BaO9Pb3Sr2 in No. 123 | SevenNet-l3i5 (machine-learned potential) | enthalpy of formation -1.63 eV/atom
CsNaMnH6 in F-43m | DFT-PBEsol | enthalpy of formation -0.03 eV/atom
BaO2Sn in No. 99 | r²SCAN+rVV10 | enthalpy of formation -2.14 eV/atom
GeS6Si2 in No. 21 | DFT-PBEsol | enthalpy of formation -0.31 eV/atom